Simulation summary

Within r²SCAN, quasi-harmonic to first order, ScWMo₂ [P4/nmm] is found to have an α_c (300 K, r²SCAN) of 6.6 ppm/K.
Ti3Au2C2 [R-3m] was studied in r²SCAN, quasi-harmonic to first order, where its α_c (300 K, r²SCAN) equals 12.4 ppm/K.